At the LC-ωPBE-D3(BJ)/SMD//B3LYP-D4 level, the aqueous cleavage of the Si-H bond of Si-H on the dimer of a nine-atom cage cut from Si(100) and capped with H (a cluster model of silicon) by HF (reactants plus 3 explicit H2O, etchant conc. 1 M, direct non-adduct route) (remark: this method missed its lab check) shows a largest free energy barrier at 25 °C measured from the reactants or any preceding minimum of 129.2 kJ/mol and a per-bond log10 TST rate (rate in s⁻¹) for 1 M etchant at T = 25 °C of -9.8.
According to LC-ωPBE-D3(BJ)/SMD//B3LYP-D4, aqueous-phase Si–O bond scission in the SiO2 cluster model Si(OSiH3)2(OH)-OSiH3 by HF in the presence of HCl (associative mechanism, 3 additional explicit waters, preformed etchant complex at 1 mol/L) (remark: this method missed its lab check) has a largest free energy barrier at 25 °C measured from the reactants or any preceding minimum of 68.0 kJ/mol and a log₁₀(k_TST/s⁻¹) per bond (25 °C, [preassociated etchant] = 1 M) of 0.9.